Relaxed structures from a DFT study of the aqueous cleavage of the Sc-O bond of Sc(OH)F(H2O)-OSc(OH)2(H2O) (a cluster model of Sc2O3) by HF2⁻; 3 further explicit waters

They can include metastable forms and fragments. Learned potentials proposed many of the starting structures.

An intermediate (3 F, 14 H, 9 O and 2 Sc atoms, charge -1, singlet), relaxed in B3LYP-D4 in a continuum of water:
28
pbc="F F F"
O -0.188 2.038 1.194
Sc -0.566 0.028 1.282
O 1.19 -2.715 -0.442
O 1.414 -0.566 1.233
O -0.69 -0.053 -0.831
Sc 0.63 0.637 -2.352
O 2.349 0.55 -0.878
O 0.186 2.567 -1.304
F -0.839 0.81 -3.645
F 1.112 -1.249 -2.775
F 1.921 1.597 -3.502
O -1.141 -2.201 0.931
O -2.832 0.401 1.091
O -0.938 -0.223 3.23
H -0.795 2.654 1.627
H 1.15 -2.26 -1.313
H 1.953 -0.579 2.035
H 2.063 0.141 0.01
H 2.731 1.414 -0.666
H 0.034 2.43 -0.299
H 0.84 3.277 -1.389
H -1.171 -2.749 1.73
H -1.219 -0.792 -1.162
H -0.406 -2.572 0.38
H -3.423 -0.005 1.744
H -3.238 0.232 0.226
H 1.436 -1.99 0.187
H -1.563 -0.822 3.658

An intermediate (3 F, 14 H, 9 O and 2 Sc atoms, charge -1, singlet), relaxed in B3LYP-D4 in a continuum of water:
28
pbc="F F F"
O -1.816 1.224 0.821
Sc -0.566 -0.328 1.427
O 0.419 -2.157 1.481
O 1.188 0.733 1.425
O -0.229 -0.384 -1
Sc 0.473 1.384 -2.355
O 2.093 1.378 -0.846
O -0.551 2.63 -0.843
F -1.245 1.117 -3.248
F 1.517 0.113 -3.416
F 1.097 3.002 -3.239
O 1.468 -2.373 -0.873
O -2.341 -1.646 0.75
O -1.118 -0.233 3.34
H -2.29 1.731 1.494
H 2.385 -2.061 -0.848
H 1.874 0.511 2.07
H 1.776 1.106 0.106
H 2.85 0.812 -1.055
H -1.094 2.099 -0.127
H 0.007 3.254 -0.356
H -0.069 -2.96 1.712
H 0.443 -1.133 -1.09
H 1.153 -2.388 0.095
H -2.378 -2.558 1.078
H -1.055 -0.733 -1.373
H -3.229 -1.28 0.886
H -0.761 -0.861 3.983

An intermediate (3 F, 14 H, 9 O and 2 Sc atoms, charge -1, singlet), relaxed in B3LYP-D4 in a continuum of water:
28
pbc="F F F"
O 1.242 0.894 -1.334
Sc 1.084 0.918 0.707
O -0.314 2.451 0.89
O 2.019 -0.927 0.906
O -0.909 -0.455 0.348
Sc -1.117 -2.201 -1.175
O -0.433 -0.583 -2.529
O 1.054 -2.458 -0.854
F -1.439 -3.303 0.408
F -2.965 -1.631 -1.482
F -1.062 -3.574 -2.551
O -2.522 1.565 -0.081
O 0.368 0.447 2.856
O 2.663 2.022 1.225
H 1.488 1.695 -1.814
H -2.581 1.759 -1.028
H 2.087 -1.384 1.755
H -0.021 3.351 0.693
H -1.132 -0.027 -2.903
H 1.483 -1.854 -0.121
H -1.627 0.226 0.145
H 0.25 0.062 -2.088
H -1.121 -0.793 1.234
H -1.701 2.068 0.254
H 0.96 -0.06 3.434
H 1.621 -2.383 -1.635
H 0.062 1.2 3.385
H 2.563 2.975 1.355

An intermediate (3 F, 14 H, 9 O and 2 Sc atoms, charge -1, singlet), relaxed in B3LYP-D4 in a continuum of water:
28
pbc="F F F"
O 1.667 1.042 0.98
Sc 0.331 1.467 -0.492
O 0.936 3.325 -0.882
O -1.163 1.883 1.058
O -0.674 -0.382 -0.589
Sc -1.091 -1.824 0.913
O -2.049 -0.327 1.96
O 0.287 -3.088 -0.351
F -1.126 -3.232 2.297
F -2.653 -2.512 -0.066
F 2.016 -1.868 -1.7
O -1.254 1.946 -2.095
O 0.856 -1.216 1.899
O 1.597 0.546 -2.024
H 2.608 1.012 0.759
H 0.583 3.923 -1.554
H -1.544 1.018 1.487
H -0.912 2.472 1.784
H -2.057 -0.364 2.927
H 1.001 -2.6 -0.893
H 1.224 -0.32 1.576
H -0.766 -0.741 -1.483
H -2.082 1.441 -2.069
H -1.509 2.871 -2.237
H 0.732 -3.829 0.084
H 0.815 -1.16 2.864
H 1.796 -0.461 -1.898
H 2.432 0.978 -2.255

The products' complex (3 F, 14 H, 9 O and 2 Sc atoms, charge -1, singlet), relaxed in B3LYP-D4 in a continuum of water:
28
pbc="F F F"
O 2.818 -2.074 0.095
Sc 1.182 -0.997 -0.417
O -0.336 -0.111 -1.532
O 0.043 -1.479 1.218
O 1.732 0.825 0.333
Sc -2.103 2.133 1.482
O -1.075 0.431 2.455
O -2.318 0.734 -0.22
F -1.692 3.129 3.125
F -3.881 1.516 2.038
F -2.716 3.663 0.417
O 0.424 -2.947 -1.428
O -0.107 2.554 0.61
O 2.354 -0.677 -2.391
H 3.554 -2.27 -0.499
H -0.155 -2.861 -2.202
H -0.498 -2.28 1.215
H -0.63 -0.359 1.956
H -0.526 0.62 3.229
H -1.516 0.377 -0.78
H -2.932 -0.006 -0.108
H -0.549 -0.338 -2.446
H 3.027 -1.327 -2.646
H 1.085 -3.615 -1.668
H 0.651 1.858 0.509
H 2.401 0.882 1.029
H -0.076 3.115 -0.178
H 1.841 -0.499 -3.195

The reactants' complex (3 F, 14 H, 9 O and 2 Sc atoms, charge -1, singlet), relaxed in B3LYP-D4 in a continuum of water:
28
pbc="F F F"
O 1.276 1.995 0.801
Sc -0.669 1.759 1.176
O -1.543 3.102 2.299
O -1.26 2.657 -0.713
O -1.43 0.031 0.298
Sc -0.219 -1.596 -0.271
O -0.691 -1.081 -2.389
O 0.331 -1.774 1.683
F -1.588 -2.973 -0.391
F -0.879 1.376 -2.781
F 3.436 -1.813 -0.925
O -0.164 0.431 2.853
O 1.463 -0.21 -0.713
O 1.314 -3.062 -0.89
H 1.919 2.047 1.522
H 1.546 0.602 -0.14
H -1.092 2.139 -1.595
H -1.065 3.591 -0.88
H -1.484 -1.492 -2.764
H 0.065 -0.501 2.468
H -0.771 -0.076 -2.575
H -2.457 3.414 2.243
H -2.135 0.19 -0.348
H -0.849 0.296 3.525
H 1.178 -2.176 1.921
H 2.343 -0.688 -0.76
H 2.254 -2.634 -0.945
H 1.171 -3.554 -1.712
